Computed values

In₂Ag₂La (space group No. 139) was studied in hybrid DFT (HSE06), where its density of states within about 0.4 eV of the Fermi level equals 0.483 states/eV per atom.

Within hybrid DFT (HSE06), MnTaO₂F₄ (space group No. 123) (superlattice with 1/1 periodicity) is found to have a magnetic moment of 0.50 μB/atom.

ZrTiNi2Pd2 (space group Cmm2) (2 + 2 superlattice) was studied in DFT (r2SCAN), where its density of states within about 0.4 eV of the Fermi level equals 0.697 states/eV per atom.

Within DFT (PBEsol), Co₄NbTa (space group No. 216) (superlattice with 1/1 periodicity) is found to have a theoretical band gap of 0.00 eV.